Calculated properties

hexagonal VB₂ by HSE06 hybrid DFT -> enthalpy of formation -0.81 eV atom⁻¹; vs experimental value: formation enthalpy = -203.9 kJ/mol (hexagonal)
GeSi₂O₆ (C222, No. 21) by r2SCAN meta-GGA -> a 5.119 Å, lattice parameter b 9.025 Å, c lattice constant 5.658 Å, density 2.856 g/cm^3, mean nearest-neighbor separation 1.623 Å
NbAs₂ (niobium arsenide) (C2/m, No. 12), (001) biaxial strain, ε∥ = +2.4%, ε⊥ = 0 by PET-OMat-S (machine-learned potential) -> strain energy per atom 17.27 meV per atom, direction-averaged in-plane stress σip (positive for tension) 5.724 GPa
YFeSi (Pnma) by r2SCAN meta-GGA -> mean atomic volume 16.5 Å³/atom